DFT results

According to rSCAN, Na$_2$TaNbS$_6$ (sodium tantalum niobium sulfide) (space group R3) has a conduction-band effective mass of 0.54 m0.

At the DFT-PBEsol level, Mg2SnGeO6 (space group R3) (-1.6% uniaxial strain along [1-100]) shows a conduction-band effective mass of 0.31 m0.

According to DFT (LDA), NaLiTaVO$_6$ (space group R3) ((11$\bar{2}$0) biaxial strain, ε = +2.4%) (remark: doubtful) has a conduction-band effective mass of 1.91 m0.

At the DFT-PBE level, Mg$_2$CdHg$_2$Te$_5$ (magnesium cadmium mercury telluride) (space group I$\bar{4}$m2) ((110) biaxial strain, ε = -3%) shows a conduction-band effective mass of 0.07 m0.

According to r2SCAN+D3(BJ), LaYAl$_2$O$_6$ (lanthanum yttrium aluminum oxide) (space group I$\bar{4}$2m) has a conduction-band effective mass of 0.62 m0.

At the mBJ level, Mg$_2$SnGeN$_4$ (space group Pc) ((100) biaxial strain, ε = +0.75%) shows a conduction-band effective mass of 0.29 m0.

At the vdW-DF-C09 level, TaNbSb$_2$O$_{10}$ (space group Pm) shows a conduction-band effective mass of 0.45 m0.

According to revPBE, zinc-blende CdTe (+2.4% uniaxial strain parallel to [110]) has a conduction-band effective mass of 0.07 m0. As measured, unstrained CdTe (F-43m) has an electron mass of 0.11 m_e (298 K).

According to GLLB-SC, ZnSiO$_3$ (space group C2/m) has a conduction-band effective mass of 0.38 m0.

According to DFT-PBE, SnWO$_5$ (tin tungsten oxide) (space group Pmn2$_1$) (under uniaxial strain of +3% in the [100] direction, other dimensions fixed) has a conduction-band effective mass of 0.67 m0.

At the rev-vdW-DF2 level, MgSnGe2O4 (space group Cm) shows a conduction-band effective mass of 0.42 m0.

At the GLLB-SC level, InGaAl2N4 (space group No. 6) shows a conduction-band effective mass of 0.24 m0.

At the DFT-PBE level, NaTa$_3$O$_8$ (sodium tantalum oxide) (space group Pmmn) shows a conduction-band effective mass of 1.07 m0.

At the vdW-DF-cx level, In2ClI (space group Amm2) shows a conduction-band effective mass of 0.26 m0.

According to DFT-PBE, InGa3P4 (space group R3m) (+2.4% biaxial strain in the (11-20) plane) has a conduction-band effective mass of 0.08 m0.

At the DFT-PBEsol level, anatase HfO$_2$ ((001) biaxial strain, ε = -0.5%) shows a conduction-band effective mass of 0.59 m0.

According to DFT-r2SCAN, Sn2S3Se (space group Imm2) (+2.4% uniaxial strain along [100], other dimensions held) has a conduction-band effective mass of 0.42 m0.

At the PW91 level, a sheet of CdZnF4 (+1.2% uniaxial strain along a shortest lattice vector) shows a conduction-band effective mass of 0.56 m0.

According to DFT (LDA), a 2D form of MoTe$_2$ (molybdenum telluride) has a conduction-band effective mass of 0.56 m0.

According to DFT-PBEsol, CsAgF2 (space group P4/mmm) has a conduction-band effective mass of 0.42 m0.

At the DFT-r2SCAN level, inverse spinel Zn2SnO4 (space group Imma) shows a conduction-band effective mass of 0.24 m0. As measured, Zn2SnO4 (Fd-3m) has an electron mass of 0.23 m_e.

According to LAK, Cd$_2$BiTaO$_6$ (cadmium bismuth tantalum oxide) (space group R$\bar{3}$) ((0001) biaxial strain, ε = -1%) has a conduction-band effective mass of 0.48 m0.

According to SCAN, chalcopyrite MgSiP$_2$ (-1.6% uniaxial strain parallel to [001]) has a conduction-band effective mass of 0.35 m0.

At the r2SCAN+rVV10 level, W3MoO12 (space group I4mm) (+2.4% biaxial strain in the (001) plane) (remark: doubtful) shows a conduction-band effective mass of 0.25 m0.

According to DFT (LDA), SnGeS$_4$ (space group P$\bar{3}$m1) has a conduction-band effective mass of 0.35 m0.

At the DFT (LDA) level, SiGe (space group Pmm2) (+1.5% biaxial strain in the (001) plane) (remark: doubtful: the gap is so narrow that the bands may be inverted) shows a conduction-band effective mass of 0.25 m0.

According to DFT-PBEsol, TaNO (space group C2/m) (-1.5% uniaxial strain along [010]) has a conduction-band effective mass of 0.75 m0.

At the RPBE+D3 level, zinc-blende CdS shows a conduction-band effective mass of 0.13 m0. Experimentally, CdS (P63mc) has an electron mass of 0.2 m_e (300 K).

According to DFT (LDA), Al$_3$GaO$_6$ (aluminum gallium oxide) (space group Cm) ((010) biaxial strain, ε = -4.5%) has a conduction-band effective mass of 0.37 m0.

According to PBE+D3(BJ), α-quartz SiO$_2$ (space group P3$_2$21) ((11$\bar{2}$0) biaxial strain, ε = -1.5%) has a conduction-band effective mass of 0.49 m0. When SiO2 (amorphous) is measured, the electron mass is 0.5 m_e (film, tunnelling effective mass, thermally grown thin oxide, Fowler-Nordheim tunnelling).

According to DFT-r2SCAN, BiPb$_2$TaO$_6$ (bismuth lead tantalum oxide) (space group Pmm2) has a conduction-band effective mass of 0.57 m0.

According to DFT-r2SCAN, GaAl5P3As3 (space group P3m1) has a conduction-band effective mass of 0.34 m0.